We ran r2SCAN on hydrogen at an interstitial site in L10 FeNi (P4/mmm, No. 123) and found that its binding energy Eb of one inserted H atom is -0.15 eV, its V(host + one H atom) − V(host) is 2.1 Å³, its ΔM_tot of the cell on adding one H atom is -0.08 μ_B and its net moment loss −ΔM on addition of one H atom is 0.08 μ_B.
When SbC2N2F5 (Cmcm, No. 63) is calculated with r2SCAN+rVV10, the shear elastic modulus is 7 GPa and the E-modulus is 18 GPa.